- Σ5(210) GB in Cu with P substituted at the compressed site (2× supercell): r2SCAN segregation energy per point defect -0.98 eV, grain-boundary energy γ_GB 0.46 J/m², excess volume 0.658 Å, grain boundary specific resistivity 0.533 fΩ m²
- O_ads on Rh(111) (O2 dose 100 L, dosing temperature 300 K): the mean of r2SCAN and BEEF-vdW differential adsorption energy of atomic oxygen at the coverage reached -1.39 eV, integral adsorption energy per O atom -1.72 eV
- a (21-30) grain boundary in Ru, second form, with S in hole 1 and O in hole 3: r2SCAN excess volume 0.933 Å, grain boundary specific resistivity 1.478 fΩ m²
- phosphorus incorporated interstitially in an amorphous Zr0.50Si0.50 film contacting Si (site 2 of sample 2, with 3 zirconium and 3 silicon neighbors): r2SCAN (our DFT code, on VASP's structure, k points: 4) E_seg (bulk → site) -1.46 eV, ΔSBH for electrons 0.219 eV
- B_Si at the a-Ti0.50Si0.50/Si contact (plane 3, site 2, 4 Si neighbours, sample 26): a tunnelling model on HSE06+SOC base-10 logarithm of the contact resistivity in Ω·cm² -8.69
- Σ3 (110) twist grain boundary in W with substitutional O at the tight site: r2SCAN (our DFT code, on a learned potential's structure) grain boundary specific resistivity 1.776 fΩ m²
- Σ3(111) grain boundary in Mo with S at interstitial site 1: HSE06 (our DFT code, on a learned potential's structure, mesh ang: 24) segregation energy per point defect -2.67 eV, grain-boundary energy γ_GB -0.13 J/m²
- O* on strained Ru(0001) (ε = +0.2%): the mean of r2SCAN and BEEF-vdW ΔE_ads(O, 1/2 → 1 ML) -1.69 eV, layer inversion energy for the two outermost layers under adsorbed oxygen 0.00 eV per atom
- Sb_Si at the a-Ti0.50Si0.50/Si contact (plane 3, site 1, 4 Si neighbours, sample 14): r2SCAN (remark: the film changed) dopant-induced volume change 20.1 Å^3, post-dopant-removal residual energy -0.086 eV, residual volume change after dopant removal (absolute value) 4.3 Å^3
- copper sigma-11 (113) grain boundary: r2SCAN grain-boundary energy γ_GB 0.36 J/m², excess volume 0.152 Å, grain boundary specific resistivity 0.061 fΩ m²
- Si⁰ → Si²⁺ → O hop of Ga in Si(110)/SiO2 interface model E (entry 32, d_Si-Si = 2.33 Å, θ_Si-O-Si = 138°): PET-MAD (a learned potential) migration barrier 0.93 eV
- substitutional Al on Si site 1 (4 Ti and 3 Si neighbors) in the film of the amorphous Ti0.50Si0.50/Si contact (sample 3): HSE06+SOC E_seg (bulk → site) -1.29 eV, ΔSBH for electrons 0.029 eV
- B substituting for Ge in the amorphous layer at the Ti0.50(Si,Ge)0.50/Si0.5Ge0.5 interface (site 3, coordinated by 4 Ti and 3 Si, wide sample 3): HSE06 (VASP, unrelaxed) E_seg (bulk → site) -1.15 eV, ΔSBH for electrons 0.045 eV
- As_Si point defect with 1 Ti, 2 Ge and 2 Si neighbours in amorphous Ti0.50(Si,Ge)0.50 at its contact with the Si0.5Ge0.5 substrate (site 2 of sample 15): HSE06+SOC E_seg (bulk → site) -0.9 eV, ΔSBH for electrons -0.160 eV
- chemisorbed oxygen on Ni/Co(0001) capped with one monolayer of Co (+2% strain): RPA (GPAW, k points: 12) ΔE_ads(O, θ = 1/4 ML) -2.39 eV, O adsorption energy (θ = 1/4 → 1/2 ML) -1.49 eV
- antimony diffusing across site 5 along the 132° Si³⁺-O-Si⁴⁺ bridge at the SiO2/Si(110) interface (model C): r2SCAN (VASP, relaxed, arrangements: 3) reaction energy of the hop 0.130 eV
- the insertion of AlCl into H3Si-NH2: MP2 (Psi4, basis: jun-cc-pV(Q+d)Z) insertion barrier relative to separated reactants 59.77 kJ mol⁻¹
- silicon atom jump along Si(0)-Si(III)-O at the interface between Si(110) and SiO2 (model A, entry 8, with Si-Si distance 2.34 Å and Si-O-Si angle 134°): PET-MAD (a learned potential) reaction energy of the hop -0.420 eV
- Ga for Ge in plane 5 (site 3, with 1 Ge and 3 Si as neighbours) at a contact of amorphous Ti0.50(Si,Ge)0.50 on Si0.5Ge0.5, sample 13: r2SCAN (VASP, relaxed) E_seg (bulk → site) -0.09 eV, ΔSBH for electrons 0.623 eV, dopant-induced volume change -3.49 Å^3
- boron diffusion jump along Si⁰–Si¹⁺–O in SiO2/Si(001) interface model B (entry 66, d(Si–Si) = 2.44 Å, ∠Si–O–Si = 167°) for charge q = +1: HSE06 energy of formation relative to the atom in the silicon crystal and an identically charged host 1.14 eV, reaction energy of the hop -1.68 eV, migration barrier 1.01 eV
- (10-11) grain boundary in ruthenium doped substitutionally with oxygen at the site of small local atomic volume: PET-MAD (a learned potential) segregation energy per point defect -1.16 eV, grain-boundary energy γ_GB -1.01 J/m², excess volume 0.687 Å
- Sn for Si in plane 2 (site 1, with 4 Si as neighbours) at a contact of amorphous Mo0.33Si0.67 on Si, sample 3: HSE06+SOC E_seg (bulk → site) -0.23 eV, ΔSBH for electrons -0.047 eV
- second variant of the Mo Σ17(530) GB with one vacancy at the open site and one at the tight site: PET-MAD (a learned potential) segregation energy per point defect -2.80 eV, grain-boundary energy γ_GB 1.785 J/m², excess volume 0.168 Å
- substitutional As on Si site 1 (1 Ti and 3 Si neighbors) in the film of the amorphous Ti0.50Si0.50/Si contact (sample 4): HSE06 (VASP, unrelaxed, k points: 2) E_seg (bulk → site) -0.79 eV, ΔSBH for electrons -0.150 eV